Calculated properties

hexagonal tungsten rhenium selenide WReSe4 (space group P-6m2, no. 187) | PBE+D3(BJ) | average volume per atom 20 A^3/atom